With HSE06 hybrid DFT, we obtain for Ge2SnSi3N8 (Cm) (remark: doubtful: it includes the strain energy of another functional's geometry) a mixing energy relative to GeSi2N4 and GeSn2N4 in the R3m structure of 108.6 meV/atom.